## monoclinic barium disilicide (BaSi2) [C2/m, #12], Ge-on-Si substitution (site 2 of 2), 1 out of 16
PBEsol results
substitution energy E_sub: -0.15 eV

## monoclinic Cu2CoSiO5 [C2/m, #12], In-on-Co substitution, 1 out of 4
r2SCAN results
substitution energy E_sub: -0.84 eV